First-principles data

According to HSE06 on r2SCAN geometries, an O atom (bonded to 1 In and 3 Zn; 3.95 Å from the defect) at interstitial H (charge -1; as a hydroxyl; nearest metals Zn at 2.5 Å, Ga at 2.6 Å, Ga at 2.6 Å, Zn at 2.7 Å and In at 3.0 Å) in amorphous InGaZnO4 (a-InGaZnO4) (remark: such values missed their lab check; a learned potential made the glass; it may ionize in a larger cell; metals trap two of the electrons, and in HSE06 such forms are almost never as stable as charge +1; includes a lasting rearrangement of the glass) has a ¹⁷O quadrupolar coupling constant C_Q of 3.32 MHz.